We ran PBEsol on a strontium-on-sodium substitution in ordered CsNa<sub>0.5</sub>Li<sub>1.5</sub>As (space group #6) (1 in 4) and found that its ΔE<sub>sub</sub> is 0.01 eV.